Calculated properties

Calculations on N on O's site near the interface of SiO2 on Si(001) (1.3 Å from interface 2 in a-SiO2, coordinated by 2 Si) with HSE06 (remark: one site in one model; one charge is only metastable; includes a wider rearrangement of the stack; this method missed its lab check) yield a transition level above valence band of Si (+1/0) of -0.36 eV, a transition level below conduction band of Si (+1/0) of 1.48 eV, a transition level above valence band of amorphous SiO2 (+1/0) of 3.48 eV, a transition level below conduction band of amorphous SiO2 (+1/0) of 3.99 eV, a transition level above valence band of Si (0/-1) of -0.26 eV and a transition level below conduction band of Si (0/-1) of 1.38 eV.